Simulation summary

Task: estimate the r²SCAN result for Sr2Pd4As3Sb in P-4m2.
Answer: ΔHf -0.81 eV/atom

Q: What does r²SCAN give for FePt6Au in I4/mmm (remark: doubtful: it includes the strain energy of another functional's geometry)?
A: The ΔHf is -0.07 eV/atom.

Q: What does BEEF-vdW give for Mg6Pt5Rh in Cmmm, no. 65?
A: The ΔHf is -0.81 eV/atom.

Task: estimate the GGA-PBEsol result for AlCo2Si2 in P-3m1, no. 164.
Answer: ΔHf -0.62 eV/atom

Task: estimate the HSE06+D3(BJ) result for SO2 in P21 (remark: doubtful: it includes the strain energy of another functional's geometry).
Answer: ΔHf -1.13 eV/atom

Task: estimate the GGA-PBEsol result for CsSe4TaTl2 in I-42m, no. 121.
Answer: ΔHf -0.71 eV/atom

Q: What does optB88-vdW give for ordered W0.5Mo0.5S2 in Cmm2, no. 35?
A: The ΔHf is -1.10 eV/atom.

Task: estimate the PET-OMat-S (machine-learned potential) result for Ba4Ga2GeIr4Si in I4mm, no. 107.
Answer: ΔHf -0.55 eV/atom

Task: estimate the HSE06+D3(BJ) result for C7H8N4Te in P21, no. 4.
Answer: ΔHf 0.02 eV/atom

Q: What does r2SCAN+rVV10 give for HNiTe2 in Pmn21, no. 31?
A: The ΔHf is -0.03 eV/atom.

Q: What does r²SCAN give for GaSiP in R3m?
A: The ΔHf is -0.32 eV/atom.

Task: estimate the vdW-DF-C09 result for Ge2K2Se5 in P21/c, no. 14.
Answer: ΔHf -0.72 eV/atom

Task: estimate the PET-OMat-S (machine-learned potential) result for Al3GaPt10Y2 in Amm2, no. 38.
Answer: ΔHf -1.01 eV/atom

Q: What does GGA-PBEsol give for GeSiTaW2 in Pmc21, no. 26?
A: The ΔHf is -0.04 eV/atom.

Task: estimate the MS0 result for AuIn2Ni2Pd in Cmmm, no. 65 (remark: doubtful: it includes the strain energy of another functional's geometry).
Answer: ΔHf -0.12 eV/atom

Q: What does PET-OMat-S (machine-learned potential) give for CMoPbTi in P63mc, no. 186?
A: The ΔHf is -0.27 eV/atom.

Q: What does r²SCAN give for Lu2TiNbO7 in Cmcm?
A: The ΔHf is -3.28 eV/atom.

Task: estimate the r2SCAN+SOC result for TiTa2W5 in Pm (remark: doubtful: it includes the strain energy of another functional's geometry).
Answer: ΔHf -0.04 eV/atom

Q: What does r²SCAN give for CuSTeY in P21/c, no. 14?
A: The ΔHf is -1.37 eV/atom.

Q: What does r²SCAN give for AsNa2PZn2 in P-4m2, no. 115?
A: The ΔHf is -0.37 eV/atom.

Q: What does r²SCAN give for ordered Si1.5Sn0.5C in P3m1, no. 156?
A: The ΔHf is 0.39 eV/atom.

Q: What does MS1 give for GeHf2O8Si in P2/m, no. 10 (remark: doubtful: it includes the strain energy of another functional's geometry)?
A: The ΔHf is -2.81 eV/atom.

Task: estimate the r2SCAN+D3(BJ) result for As2Au2SSe in Pc, no. 7.
Answer: ΔHf -0.12 eV/atom

Task: estimate the PET-OMAD-S (machine-learned potential) result for LaZnAl2Sn in I4mm.
Answer: ΔHf -0.35 eV/atom

Task: estimate the WC result for Zr4TiTaN6 in Amm2 (remark: doubtful: it includes the strain energy of another functional's geometry).
Answer: ΔHf -1.98 eV/atom

Task: estimate the r2SCAN+SOC result for Bi2GaZr3 in Cmcm, no. 63 (remark: doubtful: it includes the strain energy of another functional's geometry).
Answer: ΔHf -0.35 eV/atom

Q: What does r²SCAN give for AgH2O4P in Fdd2, no. 43?
A: The ΔHf is -1.50 eV/atom.

Q: What does r2SCAN+rVV10 give for CoGe6La in P4/mmm, no. 123?
A: The ΔHf is -0.11 eV/atom.

Q: What does RPA@r2SCAN give for Ti2Se in P63/mmc?
A: The ΔHf is -0.82 eV/atom.

Task: estimate the r²SCAN result for NbRe2Te8W in Pmm2, no. 25 (remark: doubtful: it includes the strain energy of another functional's geometry).
Answer: ΔHf -0.10 eV/atom

Task: estimate the rev-vdW-DF2 result for Bi4Cl2Ru in I4/m, no. 87.
Answer: ΔHf -0.43 eV/atom

Q: What does GGA-PBEsol give for PdRu3V8 in P4/mmm, no. 123?
A: The ΔHf is -0.24 eV/atom.